{"compound": "Cs2KIrH6(110) surface", "space_group": "Fm-3m, #225", "system": "9.3 Å slab", "method": "DFT-r2SCAN", "E_vac − E_VBM [eV]": 3.51}
{"compound": "Ra2TeF2(100) surface", "space_group": "I4/mmm, #139", "system": "8.9 Å slab", "method": "DFT-HSE06", "E_vac − E_VBM [eV]": 2.58}
{"compound": "Pb4SnSSe4(11-20) surface", "space_group": "R3m, #160", "system": "6.4 Å slab", "method": "DFT-r2SCAN", "E_vac − E_VBM [eV]": 4.57}
{"compound": "Cs2InCrI6(110) surface", "space_group": "Fm-3m, #225", "system": "16.6 Å slab", "method": "DFT-PBEsol", "remark": "not the ground state", "E_vac − E_VBM [eV]": 5.44}
{"compound": "Ag2HgGeSe4(100) surface", "space_group": "I-42m, #121", "system": "11.8 Å slab", "method": "DFT-HSE06", "E_vac − E_VBM [eV]": 6.49}
{"compound": "YAgSe2(100) surface", "space_group": "P-42_1m, #113", "system": "13.2 Å slab", "method": "DFT-r2SCAN", "E_vac − E_VBM [eV]": 6.11}
{"compound": "CsTl2NbTe4", "space_group": "I-42m", "system": "(001) surface, 9.0 Å film", "method": "DFT-r2SCAN", "E_vac − E_VBM [eV]": 5.51}
{"compound": "mercury sulfide (HgS)", "space_group": "Pmmn, #59", "system": "(100) slab, 6.3 Å slab", "method": "DFT-HSE06", "E_vac − E_VBM [eV]": 6.34, "experimental value": "HgS (phase not stated): ionisation energy 5.9 eV (photoelectric threshold)"}
{"compound": "MgPb3S2Se2(11-20) surface", "space_group": "R3m, #160", "system": "6.2 Å slab", "method": "DFT-r2SCAN", "E_vac − E_VBM [eV]": 4.72}
{"compound": "ZnInPS(11-20) surface", "space_group": "R3m, #160", "system": "4.0 Å slab", "method": "DFT (LDA)", "E_vac − E_VBM [eV]": 5.87}
{"compound": "HgZn2SSe2(010) surface", "space_group": "Cm, #8", "system": "4.0 Å slab", "method": "HISS", "E_vac − E_VBM [eV]": 6.64}
{"compound": "La2MnNiO6(010) surface", "space_group": "P2_1/c, #14", "system": "8.1 Å slab", "method": "DFT-r2SCAN", "E_vac − E_VBM [eV]": 5.39}
{"compound": "Ga3AlP3Sb(11-20) surface", "space_group": "R3m, #160", "system": "4.0 Å slab", "method": "mBEEF", "E_vac − E_VBM [eV]": 5.88}
{"compound": "corundum-type indium(III) sulfide(10-10) surface", "system": "7.6 Å slab", "method": "mTASK", "E_vac − E_VBM [eV]": 6.79}
{"compound": "In6Ga2TeSe7", "system": "Hg incorporated on the In sublattice (site 3 of 6) in a sheet, on 1 of 12 sublattice sites", "method": "DFT-PBEsol", "E_vac − E_VBM [eV]": 5.60}
{"compound": "MgCd2S2Se", "space_group": "Imm2", "system": "(100) surface, 6.2 Å film", "method": "HISS", "E_vac − E_VBM [eV]": 6.84}
{"compound": "SbSeO", "space_group": "C2, #5", "system": "two-dimensional crystal, 3L", "method": "DFT-PBEsol", "E_vac − E_VBM [eV]": 4.81}
{"compound": "aluminum arsenide (AlAs)", "system": "(110) slab, 8.0 Å slab", "method": "DFT-PBEsol", "E_vac − E_VBM [eV]": 5.40, "experimental value": "AlAs (F-43m): ionisation energy 6 eV"}
{"compound": "CdHg3ZnSe5(100) surface", "space_group": "Imm2, #44", "system": "8.5 Å slab", "method": "DFT-r2SCAN", "E_vac − E_VBM [eV]": 5.63}
{"compound": "AgP2VS6", "system": "Sb incorporated on the P sublattice in a sheet, on 1 of 4 sublattice sites", "method": "DFT-r2SCAN", "remark": "not the ground state; doubtful", "E_vac − E_VBM [eV]": 6.20}
{"compound": "UBi2O6", "space_group": "P-3m1", "system": "(10-11) surface, 9.5 Å film", "method": "DFT-PBEsol", "E_vac − E_VBM [eV]": 6.09}
{"compound": "Hg2Zn3Te5(010) surface", "space_group": "Cm, #8", "system": "8.8 Å slab", "method": "DFT-HSE06", "E_vac − E_VBM [eV]": 5.58}
{"compound": "lanthanum oxybromide (LaOBr)", "space_group": "P4/nmm, #129", "system": "(101) slab, 14.3 Å slab", "method": "DFT-r2SCAN", "E_vac − E_VBM [eV]": 4.55}
{"compound": "Pb3S2Se(010) surface", "space_group": "P2_1/m, #11", "system": "12.0 Å slab", "method": "WC", "E_vac − E_VBM [eV]": 4.44}